Ag5Al (space group P4/mmm), -0.75% uniaxial strain along [100]; r2SCAN; V/N: 16.9 Å3/atom
HfSnSe (space group P4/nmm); PET-OMAD-S (machine-learned potential); V/N: 21.1 Å3/atom
PdNiP (space group P-62m); r2SCAN; V/N: 12.5 Å3/atom
GaAsO3 (space group R3m); r2SCAN; V/N: 12.5 Å3/atom